GGA-PBEsol predicts that the (010) surface plane of CoMnS3 (No. 11) (6.5 Å thick) (remark: doubtful) has a surface energy of 0.78 J/m2.
GGA-PBEsol gives Hg substituting for Zn in Hf4ZnGaN2 (P-6m2) (1 in 4) a density of states within about 0.4 eV of the Fermi level of 0.313 states/eV per atom.
SCAN predicts that LAO (LaAlO3) (No. 11) has a calculated band gap of 4.78 eV. When LaAlO3 (perovskite, R-3c) is measured, the band gap is 5.6 eV.
HSE06 hybrid DFT predicts that a Nb_Zr center in Zr2In9 (No. 164) (1 of 6 replaced) has a substitution energy of 1.40 eV.